compound & space group & system & functional & remark & result & observed \\
\hline
α-Ti & P63/mmc & -0.5% uniaxial strain along [11-20] & MEAM (force field) & without LO-TO splitting & highest-frequency Γ mode without LO–TO splitting 257 cm-1 & - \\
BTe & P$\bar{3}$m1 & - & HSE06+D3 & - & computed band gap 2.4 eV & - \\
Cu$_2$SrSe$_2$ & I4/mmm & - & PBEsol & - & C$_{33}$ 118.1 GPa; C$_{44}$ 14.67 GPa; VRH Poisson's ratio 0.349; speed of sound (longitudinal, polycrystalline) 4.000 km s⁻¹; shear sound speed (polycrystalline) 1.925 km s⁻¹; θ$_D$^el 239.6 K & - \\
Pd$_2$TiZr$_3$ & Amm2 & - & LAK & doubtful: it includes the strain energy of another functional's geometry & mixing enthalpy with respect to I4/mmm Zr$_2$Pd and I4/mmm Ti$_2$Pd 28.95 meV per atom & - \\
diamond (C) & - & -2.4% (110) biaxial strain & r2SCAN & - & ρ 3.689 g/cm^3; avg. NN distance r$_{NN}$ 1.508 Å; minimum first-shell distance around C 1.508 Å; maximum first-shell bond length around carbon 1.532 Å; out-of-plane strain normal to (110) 0.354 % & unstrained C (cubic, Fd-3m): density = 3.51 g/cm³ \\
Al$_2$BP$_3$ & Imm2 & (001) biaxial strain, ε$_∥$ = +2.25%, ε$_⊥$ = 0 & r2SCAN & - & E(ε) − E(0) 12.49 meV per atom; average in-plane stress (tensile positive) 4.970 GPa & - \\
Rb$_2$TeCl$_4$I$_2$ & I4/m & - & r2SCAN & - & computed minimum vertical band gap 2.450 eV & - \\
VCu$_2$RbS$_4$ & Ama2 & shear strain of +2.25% between the [100] and [010] directions & r2SCAN & - & lowest optical phonon frequency at Γ (imaginary shown as negative) 48.75 cm-1 & - \\
Al$_2$InCo$_3$ & P4/mmm & - & PBEsol+SOC & - & DOS near E$_F$ (about ±0.2 eV) 0.497 states/eV per atom & - \\
Sn$_2$GeS$_3$Se$_3$ & P3m1 & - & rVV10 & - & C$_{44}$ 6.86 GPa; VRH Poisson's ratio 0.307 & - \\
K2PbSeSO8 & R3m, rhombohedral & - & HSE06 & doubtful: two programs disagree under PBEsol & c-axis lattice parameter 21.17 Å & - \\
MnO & P63mc & on the lattice of CdO & HSE06 & - & computed band gap 0.7 eV & unstrained MnO (Fm-3m): band gap = 3.7 eV \\
Ta3Ti3CN2 & P3m1 & - & PET-OMAD-S (machine-learned potential) & - & average volume per atom 13 Å³ per atom & - \\
BSiSbN$_4$ & R3 & - & TM & - & harmonic mean of the directional hole effective masses 1.536 m_0 & - \\
AgSc2In & P4/mmm & on the lattice of MgSc2In & BEEF-vdW & without LO-TO splitting & highest-frequency Γ mode without LO–TO splitting 204 cm-1 & - \\
In$_2$C$_3$N$_6$ & C2/m & using the Y$_2$C$_3$N$_6$ cell parameters & HSE06 & - & computed minimum vertical band gap 1.666 eV & - \\
L10 MnPt & - & - & PBEsol+SOC & - & DOS near E$_F$ (about ±0.4 eV) 0.587 states/eV per atom; max. atomic spin moment m$_s$ 3.620 μB; maximum on-site orbital magnetic moment (absolute value) 0.036 μB & ordered moment = 4.3 μB (for Mn, atomically ordered) \\
YZrSb2 & R-3m & - & HSE06 & without LO-TO splitting & highest-frequency Γ mode without LO–TO splitting 202 cm-1 & - \\
NiPtCo$_2$ & I4/mmm & - & PBEsol & - & C$_{12}$ 210.1 GPa; C$_{13}$ 181.7 GPa; C$_{33}$ 358.6 GPa; C$_{44}$ 141.0 GPa; max. atomic spin moment m$_s$ 1.772 μB; VRH Poisson's ratio 0.296 & - \\
SnAl$_4$O$_8$ & C2/m & - & PBEsol+D3 & - & E$_{form}$ -2.8 eV atom⁻¹ & - \\
OsNaCsO$_4$ & I$\bar{4}$ & - & optPBE-vdW & without LO-TO splitting & highest-frequency Γ mode without LO–TO splitting 846 cm-1 & - \\
Ge$_2$BiSbS$_5$ & Cm & - & mBJ & - & harmonic mean of the directional hole effective masses 0.547 m_0 & - \\
LiMgSb & P63mc & - & r2SCAN & - & E$_{form}$ -0.6 eV atom⁻¹ & - \\
PbGaTi$_4$ & P$\bar{6}$m2 & - & r2SCAN & - & DOS near E$_F$ (about ±0.2 eV) 0.925 states/eV per atom & - \\